Within r2SCAN+rVV10, a free-standing (100) film of 6 cation layers cut from rutile (P42/mnm) TiO2 (2×2 cell, with 1 NH3 taken up on each face per 54 Å² cell) (remark: not checked against measurements) is found to have a layer-averaged bond length for cation layer 1 (layer 1 outermost, both faces averaged) of 1.902 Å, a layer-averaged bond length for cation layer 2 (layer 1 outermost, both faces averaged) of 1.940 Å and a layer-averaged bond length for cation layer 3 (layer 1 outermost, both faces averaged) of 1.949 Å.